- Ge atom dissolved interstitially in amorphous TiO2, +2 charge state, Fermi level at the middle of the gap, averaged over supercells using the most stable site in each: r2SCAN (remark: not checked against measurements; a learned potential made the glass) solution energy (against bulk Ge) -1.54 eV, solution energy (against a free Ge atom) -5.42 eV
- amorphous In-Ga-Zn oxide (In:Ga:Zn = 5:1:6), In atom (bonded to 6 O; to 5 O without the defect; 3.56 Å from the defect) at an O vacancy with one H 2.5 Å away (charge -1; as H on metal; the missing O was bonded to 3 In; the metals nearest to the vacant site are In at 1.9 Å, In at 2.2 Å, In at 2.4 Å, In at 2.5 Å and Ga at 3.6 Å): HSE06 on r²SCAN geometries (remark: such values missed their lab check, which had only other elements; a learned potential made the glass; it may ionize in a larger cell; metals trap two of the electrons, and in HSE06 such forms are almost never as stable as charge +1; includes a lasting rearrangement of the glass) quadrupole coupling C_Q of ¹¹⁵In -132 MHz